| crystal | system | theory | remark | work function difference (coated minus uncoated) [eV] |
|---|---|---|---|---|
| clean Ru(10-10) single-crystal surface | ordered monolayer of the amine C4H11N (R-NH2 → RNH2*, R = butyl), molecular coverage 3.49 nm⁻², 2 per periodic cell | r2SCAN+rVV10 on rev-vdW-DF2 geometries | this kind of calculation missed its lab check; such changes were mostly too negative | -2.66 |
| clean Rh(111) single-crystal surface | ordered monolayer of the thiol C12H10S (R-SH → RS* + ½ H2, R = biphenyl-4-yl), molecular coverage 4.02 nm⁻², 2 per periodic cell | optB88-vdW on rev-vdW-DF2 geometries | this kind of calculation missed its lab check; such changes were mostly too negative; noisy by about 0.05 eV | -1.76 |